1. monoclinic ordered Zr0.25Ti0.75O2 in P2, No. 3: DFT (PBE) volumetric mass density 4.553 g/cc, mean distance to the closest neighbouring atom 1.898 Å, lattice parameter a 4.692 Å, b-axis lattice constant 5.632 Å, c-axis length 5.008 Å, cell angle beta (conventional cell) 90.99 degrees